monoclinic LuO6PbSrTa (110) surface (space group P2_1, No. 4) | r²SCAN | surface energy γ: 1.09 J/m2